Relaxed structures from a DFT study of the reaction Al-O + HF → Al-F + H-O of one molecule with one Al-O bond in amorphous LaAlO3

They can include metastable forms, forms that only their symmetry keeps from distorting, and reference structures, such as a clean host or a free molecule. Many lattices were held, and may come from another functional. Learned potentials proposed many of the starting structures, and made any amorphous part.

A cell of the film after the gas was taken out (21 Al, 21 La and 63 O atoms), relaxed in r2SCAN+rVV10:
105
Lattice="11.4109 -0.0648 0.4733 -0.0711 11.2932 -0.0575 0.4808 -0.0543 11.5943" pbc="T T T"
O 0.341 6.32 0.027
La 1.053 8.684 0.508
O 6.034 9.317 0.815
La 4.697 0.012 0.854
Al 1.249 2.397 1.05
O 9.276 2.744 0.96
La 8.182 9.582 1.122
O 4.911 2.596 1.343
La 8.111 4.709 1.513
Al 9.687 1.174 1.595
O 1.269 4.085 1.584
Al 0.488 5.639 1.625
O 2.348 1.205 1.841
O 1.618 6.903 2.159
O 0.465 10.092 2.242
La 3.498 4.721 2.391
O 4.925 6.716 2.425
O 11.26 1.535 2.456
O 8.773 0.149 2.713
Al 1.036 0.411 2.7
Al 5.686 2.452 2.9
O 10.439 5.28 3.012
O 10.012 8.101 2.953
O 7.13 3.372 3.082
O 5.359 0.771 3.375
O 7.823 6.331 3.416
Al 5.065 7.989 3.644
Al 9.506 6.603 3.67
Al 2.201 7.446 3.737
O 6.283 9.334 3.66
O 3.438 8.708 3.792
O 4.653 3.414 3.989
Al 11.016 9.11 3.979
Al 8.989 0.085 4.446
O 1.264 0.394 4.405
O 1.854 3.517 4.388
O 2.835 5.987 4.397
Al 5.926 10.884 4.431
O 0.819 8.308 4.473
La 10.913 3.33 4.644
La 3.222 1.7 4.923
La 6.315 4.929 4.89
O 9.853 9.977 4.958
O 9.748 1.439 5.165
O 5.603 7.383 5.233
O 7.425 11.206 5.269
O 9.651 6.776 5.433
O 8.666 4.093 5.539
La 7.716 8.435 5.462
Al 2.556 4.739 5.655
O 4.858 10.772 5.852
La 2.562 9.737 5.965
O 1.044 5.299 6.37
Al 8.902 5.521 6.455
O 4.191 5.289 6.588
O 2.979 3.149 6.719
O 5.972 3.167 6.651
O 2.328 0.52 6.831
La 11.286 0.487 6.903
O 7.352 6.167 6.929
O 10.903 2.81 7.025
La 8.002 2.167 7.065
O 0.284 9.682 7.102
La 11.31 7.393 7.17
O 2.478 7.824 7.18
Al 4.502 3.741 7.371
O 6.75 9.186 7.457
Al 5.57 10.549 7.482
La 4.947 7.226 7.598
Al 11.445 4.241 7.838
O 9.982 5.282 7.813
O 6.468 0.536 8.347
O 9.239 8.027 8.438
O 4.279 9.706 8.367
O 9.142 0.72 8.808
La 2.479 1.641 8.875
O 0.634 3.866 8.919
Al 2.109 7.862 8.88
Al 7.675 8.647 8.899
O 4.245 3.605 9.098
O 0.572 7.031 9.07
O 11.763 0.771 9.308
O 7.979 3.285 9.254
La 8.153 5.598 9.444
O 6.56 7.429 9.541
O 3.437 7.002 9.64
Al 7.632 0.258 9.672
O 1.86 9.415 9.734
La 10.636 10.015 9.719
Al 3.538 10.024 9.951
O 8.056 9.898 10.05
La 10.33 2.354 10.256
La 2.411 4.853 10.259
O 3.906 0.4 10.394
La 5.922 3.113 10.752
O 1.661 2.503 10.951
Al 10.971 6.748 10.974
O 6.918 0.922 11.129
O 9.737 5.571 11.09
O 6.972 5.12 11.466
O 10.621 8.382 11.548
La 5.339 7.204 11.639
O 3.792 9.247 11.551
O 4.138 5.084 11.714
O 10.207 0.06 11.784

A cell of the film after the reaction (21 Al, 1 F, 1 H, 21 La and 63 O atoms), relaxed in r2SCAN+rVV10:
107
Lattice="11.3085 -0.0974 0.2055 -0.0969 11.4172 0.0077 0.2044 0.0072 11.6078" pbc="T T T"
O 1.046 5.791 0.444
O 10.966 3.151 0.526
Al 9.386 4.233 0.525
La 3.517 5.785 0.501
Al 1.225 10.405 0.639
O 8.121 5.803 0.691
O 0.887 0.699 0.826
O 5.161 4.014 0.829
O 6.339 10.051 0.778
O 2.439 3.569 1.062
O 3.85 1.208 1.248
O 8.193 3.064 1.205
Al 0.588 4.371 1.394
O 4.922 7.465 1.609
O 0.141 9.247 1.595
Al 4.171 2.883 1.749
La 9.976 7.252 1.759
O 8.786 -0.04 1.976
O 10.204 4.962 2.008
La 4.418 10.097 2.116
Al 7.518 10.103 2.11
La 6.875 4.863 2.434
O 8.034 8.445 2.392
O 2.127 10.482 2.454
La 1.57 1.491 2.718
O 5.733 2.682 2.904
O 0.905 4.101 3.111
O 3.349 5.766 3.121
La 7.985 1.689 3.197
Al 0.653 9.813 3.166
Al 4.546 7.031 3.299
O 3.394 2.961 3.484
O 6.474 10.641 3.539
Al 2.478 4.447 3.817
O 3.871 8.535 3.898
O 6.018 6.43 4.042
O 11.278 11.151 4.033
H 5.216 0.117 4.149
O 8.193 3.971 4.227
O 9.826 6.889 4.2
O 4.356 0.612 4.366
Al 4.858 2.446 4.44
O 0.86 8.501 4.357
La 7.69 7.897 4.755
La 10.357 4.542 4.908
Al 2.511 8.583 5.006
F 6.483 1.79 5.059
O 0.241 2.23 5.081
O 9.005 0.917 5.244
Al 10.703 0.584 5.37
O 2.019 4.27 5.483
Al 10.785 7.66 5.477
O 2.602 10.098 5.849
Al 3.549 0.144 5.917
O 4.798 3.299 5.969
O 9.691 8.931 6.021
Al 1.467 2.752 6.231
O 2.894 7.437 6.223
La 7.057 11.269 6.306
La 7.047 4.102 6.401
O 11.197 6.322 6.528
O 2.594 1.439 6.551
O 7.925 6.342 6.623
O 6.68 8.818 6.802
O 10.973 -0.051 6.985
O 9.321 3.947 7.094
O 4.764 11.33 7.058
La 2.1 5.656 7.369
La 4.356 8.848 7.428
Al 9.882 9.935 7.443
O 7.047 1.758 7.677
O 0.927 3.399 7.74
Al 7.015 7.329 7.754
O 5.363 6.645 7.886
O 8.484 10.796 8.047
La 9.488 1.89 8.231
La 4.683 2.185 8.166
La 9.761 5.822 8.629
La 1.266 11.23 8.562
O 6.189 4.084 8.73
O 10.809 9.161 8.665
O 2.759 9.547 8.845
O 3.519 4.586 9.114
Al 5.094 5.405 9.1
O 7.956 7.351 9.215
O 0.775 5.796 9.281
O 11.24 1.341 9.688
O 2.869 1.405 9.826
O 5.212 9.048 9.928
La 1.366 3.293 10.042
La 7.037 10.829 10.04
O 8.381 1.329 10.322
O 9.325 4.173 10.313
Al 3.502 9.097 10.344
O 5.453 1.152 10.395
Al 10.48 9.121 10.381
O 5.502 6.072 10.644
Al 1.051 6.84 10.655
O 0.487 10.274 10.721
La 7.03 3.174 10.776
O 2.609 7.67 10.83
O 10.787 7.51 10.995
O 8.985 9.789 10.978
Al 3.878 0.782 11.139
La 6.974 7.661 11.395
O 3.194 10.443 11.504
La 10.215 0.695 11.703

A cell of the film after the reaction (21 Al, 1 F, 1 H, 21 La and 63 O atoms), relaxed in r2SCAN+rVV10:
107
Lattice="11.3085 -0.0974 0.2055 -0.0969 11.4172 0.0077 0.2044 0.0072 11.6078" pbc="T T T"
O 11.044 3.265 0.451
Al 9.43 4.239 0.525
O 0.995 5.977 0.613
La 3.574 6.004 0.577
O 8.204 5.732 0.656
Al 1.245 10.47 0.732
O 2.452 3.793 0.818
O 0.829 0.742 1.039
O 5.323 3.94 1.029
O 6.279 10.093 0.965
O 3.791 1.333 1.189
O 8.28 3.012 1.184
Al 0.638 4.426 1.395
Al 3.925 3.038 1.458
O 5.363 6.975 1.71
O 0.23 9.25 1.683
La 10.167 7.21 1.774
O 8.762 11.324 1.879
O 10.212 4.869 2.119
Al 7.664 9.982 2.079
O 8.147 8.288 2.203
La 6.961 4.969 2.437
O 2.236 10.52 2.492
La 4.648 10.719 2.538
La 1.637 1.466 2.932
O 1.069 4.098 3.095
La 8.175 1.641 3.181
O 3.691 3.21 3.235
O 3.33 5.962 3.205
Al 0.811 9.792 3.234
O 5.96 1.533 3.369
Al 4.718 7.041 3.38
O 6.95 10.242 3.75
Al 2.615 4.522 3.831
O 4.07 8.635 3.777
O 0.076 11.189 3.955
O 8.177 3.931 4.226
O 9.97 6.93 4.176
Al 4.693 2.216 4.328
O 6.104 6.39 4.26
O 3.622 0.793 4.386
O 1.05 8.454 4.396
La 7.804 8.025 4.649
La 10.34 4.579 4.87
Al 2.753 8.52 4.959
O 0.301 2.221 5.092
O 9.054 0.96 5.274
Al 10.742 0.575 5.425
O 2.303 4.12 5.497
Al 10.898 7.698 5.474
O 5.091 2.971 5.807
Al 3.371 0.151 5.982
O 9.803 8.966 6.022
O 2.679 9.957 5.965
O 3.337 7.318 6.079
La 7 11.309 6.167
Al 1.472 2.764 6.303
La 7.067 4.187 6.388
O 8.246 6.423 6.522
O 11.327 6.353 6.51
H 5.101 6.489 6.705
O 2.463 1.394 6.845
O 6.699 8.797 6.777
O 4.745 11.355 6.95
O 9.324 3.971 7.044
O 10.946 -0.01 7.059
La 2.098 5.727 7.313
O 7.113 1.832 7.442
O 5.685 6.316 7.481
La 4.395 8.915 7.547
Al 9.845 9.968 7.463
O 0.768 3.599 7.65
Al 7.254 7.339 7.605
O 8.381 10.784 7.982
La 4.713 2.165 8.139
La 9.448 1.896 8.165
La 9.864 5.766 8.617
O 6.169 4.07 8.726
O 10.752 9.244 8.737
La 1.226 11.232 8.662
O 3.545 4.288 8.77
F 3.714 6.834 8.825
O 2.795 9.604 8.938
Al 4.957 5.387 9.006
O 7.952 7.211 9.174
O 0.932 5.848 9.37
O 11.25 1.426 9.665
O 2.852 1.434 9.845
La 1.414 3.35 9.924
O 5.247 9.057 10.017
La 7.048 10.848 10.123
O 8.37 1.369 10.268
O 9.361 4.174 10.29
O 5.46 1.176 10.383
Al 3.534 9.166 10.451
Al 10.436 9.164 10.455
O 5.472 5.95 10.587
Al 1.108 6.93 10.732
La 7.054 3.27 10.766
O 0.384 10.377 10.843
O 10.82 7.55 10.993
O 8.847 9.637 10.994
Al 3.879 0.788 11.109
O 2.597 7.834 11.09
La 7.066 7.608 11.391
O 3.17 10.544 11.525
La 10.27 0.905 11.717
